{"compound": "WMoS2Se2", "space_group": "P-6m2", "system": "Ga substituting for W, 1 in 4", "method": "PBE+D3(BJ)", "unit-cell edge length a [Å]": 3.252, "c-axis lattice parameter [Å]": 12.32, "mean distance between the dopant and its 6 nearest neighbours [Å]": 2.558, "volume change per atom [%]": 1.769}
{"compound": "D023 ZrAl3", "space_group": "I4/mmm", "system": "Zn substituting for Al (site 2 of 3), 3.33% Zn", "method": "r²SCAN", "unit-cell edge length a [Å]": 3.998, "c-axis lattice parameter [Å]": 17.20, "mean distance between the dopant and its 12 nearest neighbours [Å]": 2.909, "volume change per atom [%]": -0.126}
{"compound": "indium titanium fluoride InTiF₄", "space_group": "P4̄3m", "method": "PBE", "unit-cell edge length a [Å]": 5.209, "volumetric mass density [g cm⁻³]": 2.804, "average nearest-neighbor distance ⟨d_NN⟩ [Å]": 1.998, "smallest interatomic separation [Å]": 1.870}
{"compound": "BiSbSeTe2", "system": "sheet", "method": "LDA", "unit-cell edge length a [Å]": 4.193, "average nearest-neighbor distance ⟨d_NN⟩ [Å]": 2.946, "geometric thickness (center to center of the outermost atoms) [Å]": 7.263, "average distance between Se and its 3 nearest neighbours [Å]": 2.840}
{"compound": "B₃As₂Sb", "space_group": "Imm2", "system": "substitutional silicon on the arsenic site (SiAs), on 1 of 10 sublattice sites", "method": "LDA", "unit-cell edge length a [Å]": 3.450, "lattice constant b [Å]": 10.37, "c-axis lattice parameter [Å]": 4.907, "mean distance between the dopant and its 4 nearest neighbours [Å]": 2.038, "volume change per atom [%]": -0.514}
{"compound": "ZrSiN₂F₂", "system": "(010) surface slab, thickness ≈ 7 Å, indices referred to the ordered cell", "method": "PBEsol", "unit-cell edge length a [Å]": 6.059, "lattice constant b [Å]": 9.582, "average nearest-neighbor distance ⟨d_NN⟩ [Å]": 1.744, "geometric thickness (center to center of the outermost atoms) [Å]": 7.349}
{"compound": "strontium niobium titanium oxide Sr₃Nb₂TiO₉", "space_group": "P3̄m1", "method": "PBEsol", "unit-cell edge length a [Å]": 5.625, "c-axis lattice parameter [Å]": 6.896}
{"compound": "SnPtS₂Se₂", "space_group": "Pm", "method": "PBE+D3(BJ)", "unit-cell edge length a [Å]": 5.351, "lattice constant b [Å]": 3.722, "c-axis lattice parameter [Å]": 6.405, "volumetric mass density [g cm⁻³]": 6.977, "average nearest-neighbor distance ⟨d_NN⟩ [Å]": 2.482, "β angle of the conventional unit cell [degrees]": 90.92}
{"compound": "Ga3Al2As5", "space_group": "Cm", "method": "PBEsol", "unit-cell edge length a [Å]": 13.34, "lattice constant b [Å]": 4.028, "c-axis lattice parameter [Å]": 9.848, "volumetric mass density [g cm⁻³]": 4.603, "average nearest-neighbor distance ⟨d_NN⟩ [Å]": 2.461, "β angle of the conventional unit cell [degrees]": 119.6}
{"compound": "indium gallium aluminum arsenide InGaAlAs₃", "space_group": "Imm2", "method": "PBEsol", "unit-cell edge length a [Å]": 4.107, "lattice constant b [Å]": 4.113, "c-axis lattice parameter [Å]": 17.46}
{"compound": "BaSrTi2O6", "space_group": "Amm2", "method": "PBEsol", "unit-cell edge length a [Å]": 3.928, "lattice constant b [Å]": 7.867, "c-axis lattice parameter [Å]": 7.971}
{"compound": "ordered Sc₀.₇₅In₀.₂₅N", "space_group": "Fmmm", "system": "substitutional carbon on the nitrogen site (CN) (site 2 of 3), on 1 of 16 sublattice sites", "method": "PBE", "unit-cell edge length a [Å]": 6.410, "lattice constant b [Å]": 9.225, "c-axis lattice parameter [Å]": 12.94, "mean distance between the dopant and its 6 nearest neighbours [Å]": 2.294, "volume change per atom [%]": 0.701}
{"compound": "ordered Ge₀.₅Si₂Sn₀.₅C₂", "space_group": "Cm", "system": "substitutional indium on the silicon site (InSi) (site 1 of 4), on 1 of 12 sublattice sites", "method": "r²SCAN", "unit-cell edge length a [Å]": 11.24, "lattice constant b [Å]": 3.278, "c-axis lattice parameter [Å]": 8.362, "mean distance between the dopant and its 3 nearest neighbours [Å]": 2.195, "volume change per atom [%]": 3.112}
{"compound": "TaTi3Si4", "space_group": "Pmmm", "system": "Ag substituting for Ti (site 1 of 3), 1 in 12", "method": "PBE", "unit-cell edge length a [Å]": 3.649, "lattice constant b [Å]": 4.424, "c-axis lattice parameter [Å]": 7.493, "mean distance between the dopant and its 12 nearest neighbours [Å]": 2.876, "volume change per atom [%]": 0.921}
{"compound": "ordered Si₀.₅Ge₀.₂₅Sn₀.₂₅", "space_group": "R3m", "system": "substitutional antimony on the germanium site (SbGe), -2.4% equibiaxial strain parallel to (0001), Sb doping level 14.3%", "method": "PBEsol", "unit-cell edge length a [Å]": 3.966, "c-axis lattice parameter [Å]": 20.59, "mean distance between the dopant and its 4 nearest neighbours [Å]": 2.694, "volume change per atom [%]": 1.106}
{"compound": "Hf₂TiCN₂", "space_group": "P3m1", "system": "substitutional fluorine on the carbon site (FC), on 1 of 4 sublattice sites", "method": "r²SCAN", "unit-cell edge length a [Å]": 3.185, "c-axis lattice parameter [Å]": 7.694, "mean distance between the dopant and its 6 nearest neighbours [Å]": 2.379, "volume change per atom [%]": 0.641}
{"compound": "InSbSTe₂", "system": "atomically thin sheet", "method": "PBEsol", "unit-cell edge length a [Å]": 4.125, "average nearest-neighbor distance ⟨d_NN⟩ [Å]": 2.825, "geometric thickness (center to center of the outermost atoms) [Å]": 6.754, "average distance between S and its 3 nearest neighbours [Å]": 2.690}
{"compound": "LaPt5", "space_group": "P6/mmm", "system": "Sr substituting for La, 1 in 6", "method": "PBEsol", "unit-cell edge length a [Å]": 5.378, "c-axis lattice parameter [Å]": 4.365, "mean distance between the dopant and its 18 nearest neighbours [Å]": 3.353, "volume change per atom [%]": 0.026}
{"compound": "BiSbTe₃", "space_group": "Cm", "method": "PBE+D3(BJ)", "unit-cell edge length a [Å]": 14.99, "lattice constant b [Å]": 8.660, "c-axis lattice parameter [Å]": 11.20, "volumetric mass density [g cm⁻³]": 7.281, "average nearest-neighbor distance ⟨d_NN⟩ [Å]": 3.044, "β angle of the conventional unit cell [degrees]": 116.5}
{"compound": "β-Ga2O3", "space_group": "C2/m", "method": "PBEsol", "unit-cell edge length a [Å]": 12.26, "lattice constant b [Å]": 3.046, "c-axis lattice parameter [Å]": 5.808, "volumetric mass density [g cm⁻³]": 5.907, "average nearest-neighbor distance ⟨d_NN⟩ [Å]": 1.866, "β angle of the conventional unit cell [degrees]": 103.7, "measured": "a = 4.982, c = 13.433 Å (298 K, on the paper's own axes), density = 5.95 g/cm³ (β)"}
{"compound": "TaSiC₂", "space_group": "P6₃mc", "method": "PBEsol", "unit-cell edge length a [Å]": 3.204, "c-axis lattice parameter [Å]": 10.98}
{"compound": "zinc-blende SnC", "system": "substitutional nitrogen on the carbon site (NC), on 1 of 16 sublattice sites", "method": "PBEsol", "unit-cell edge length a [Å]": 5.034, "mean distance between the dopant and its 4 nearest neighbours [Å]": 2.202, "volume change per atom [%]": 0.155}
{"compound": "In3AlP4", "space_group": "P-42m", "system": "Zn substituting for Al, under -2.4% of biaxial strain in the (001) plane, 1 in 4", "method": "PBEsol", "unit-cell edge length a [Å]": 5.655, "c-axis lattice parameter [Å]": 5.888, "mean distance between the dopant and its 4 nearest neighbours [Å]": 2.356, "volume change per atom [%]": -0.135}
{"compound": "zirconium tin selenide ZrSn₃Se₈", "space_group": "P3̄m1", "system": "substitutional iodine on the selenium site (ISe) (next to 3 Sn), 6.25% I doping", "method": "r²SCAN+D3(BJ)", "unit-cell edge length a [Å]": 7.709, "c-axis lattice parameter [Å]": 6.329, "mean distance between the dopant and its 3 nearest neighbours [Å]": 3.048, "volume change per atom [%]": 3.530}
{"compound": "ordered Sn₀.₇₅Ge₀.₂₅O₂", "space_group": "Immm", "method": "PBE", "unit-cell edge length a [Å]": 6.324, "lattice constant b [Å]": 6.715, "c-axis lattice parameter [Å]": 6.732}
{"compound": "indium gallium arsenide InGa₂As₃", "space_group": "I4̄m2", "system": "substitutional tin on the indium site (SnIn), on 1 of 5 sublattice sites", "method": "PBEsol", "unit-cell edge length a [Å]": 4.112, "c-axis lattice parameter [Å]": 17.56, "mean distance between the dopant and its 4 nearest neighbours [Å]": 2.633, "volume change per atom [%]": 1.039}
{"compound": "intermetallic Li₄AgCuBi₂", "space_group": "R3m", "system": "substitutional tin on the bismuth site (SnBi) (next to 3 Ag, 1 Cu and 10 Li), 12.5% Sn doping", "method": "PBEsol", "unit-cell edge length a [Å]": 4.630, "c-axis lattice parameter [Å]": 22.67, "mean distance between the dopant and its 14 nearest neighbours [Å]": 2.962, "volume change per atom [%]": -1.589}
{"compound": "cubic BaF₂", "space_group": "Fm3̄m", "system": "substitutional lanthanum on the barium site (LaBa), on 1 of 8 sublattice sites", "method": "r²SCAN", "unit-cell edge length a [Å]": 6.156, "mean distance between the dopant and its 8 nearest neighbours [Å]": 2.443, "volume change per atom [%]": -1.495}
{"compound": "yttrium scandium nitride YScN₂", "space_group": "C2/m", "system": "substitutional carbon on the nitrogen site (CN) (next to 2 Sc and 4 Y), 25% C doping", "method": "PBEsol", "unit-cell edge length a [Å]": 11.07, "lattice constant b [Å]": 3.318, "c-axis lattice parameter [Å]": 5.811, "mean distance between the dopant and its 6 nearest neighbours [Å]": 2.405, "volume change per atom [%]": 2.633}
{"compound": "ordered GaTe₀.₅Se₀.₂₅S₀.₂₅", "space_group": "P3m1", "method": "PBE+D3(BJ)", "unit-cell edge length a [Å]": 3.901, "c-axis lattice parameter [Å]": 16.24}
{"compound": "MnAl2Te4", "space_group": "Fmm2", "system": "Ga substituting for Mn, 1 in 4", "method": "PBEsol", "unit-cell edge length a [Å]": 8.334, "lattice constant b [Å]": 8.319, "c-axis lattice parameter [Å]": 12.16, "mean distance between the dopant and its 4 nearest neighbours [Å]": 2.675, "volume change per atom [%]": -0.644}
{"compound": "ZrTiO4", "space_group": "I-4m2", "method": "PBEsol", "unit-cell edge length a [Å]": 3.884, "c-axis lattice parameter [Å]": 10.13, "volumetric mass density [g cm⁻³]": 4.412, "average nearest-neighbor distance ⟨d_NN⟩ [Å]": 1.978, "smallest interatomic separation [Å]": 1.963, "measured": "ZrTiO4 (orthorhombic, Pbcn): density = 5.15 g/cm³ (theoretical density from unit cell)"}